Simulation summary

We ran r2SCAN+rVV10 on La4Al3GaO12 [P-1, no. 2] and found that its enthalpy of formation is -3.53 eV atom⁻¹.